DFT results

formula, space group, system, theory, remark, result
YZrSb, I4/mmm, -, r2SCAN, -, density of states within about 0.4 eV of the Fermi level 0.893 states/eV per atom
MoNb4CN4, "P3m1, trigonal", "neutral missing C atom (v_{C}), 40-atom cell", LDA, -, density of states within about 0.4 eV of the Fermi level 0.307 states/eV per atom
HfZrTiS6, -, sheet, r2SCAN+rVV10, -, ionization potential 6.54 eV
Ni4GdGe, "Cmmm, orthorhombic", -, r2SCAN, -, volume 13.8 Å³ per atom
IrNb, "P21/m, monoclinic", -, PBEsol+DMFT, -, largest lasting moment of a d shell in the paramagnet 0.088 μB; largest instantaneous moment of a d shell 1.712 μB; mass enhancement of the quasiparticles 1.065
(110)-oriented B3 LiCl surface, -, 3.8 Å film, r2SCAN, -, electron affinity 1.36 eV
(10-11)-oriented Ni3Ge2 surface, "R-3m, rhombohedral", 8.3 Å film, PBEsol, -, density of states within about 0.2 eV of the Fermi level 0.657 states/eV per atom
half-Heusler SnAuTm, -, -, LDA+U, -, net magnetic moment 0.53 μB per atom
Ta3WTi2C6, P-1, "neutral Ti vacancy, 24-atom cell, from the pure elements", r2SCAN, -, formation energy 5.72 eV
IrBaGe, "P213, cubic", "Ca-for-Ba substitution (Ca_{Ba}), 1 in 8", LDA, doubtful: it includes the strain energy of another functional's geometry, substitution energy 0.02 eV
ReK3C4N4O2, "P-1, triclinic", -, HSE06, -, lattice constant a 6.451 Å; lattice constant b 7.002 Å; lattice constant c 7.514 Å
W2Ta5CN6, "P3m1, trigonal", "Nb-for-Ta substitution (Nb_{Ta}) (site 3 of 5), 20% Nb", HSE06, -, density of states within about 0.4 eV of the Fermi level 0.236 states/eV per atom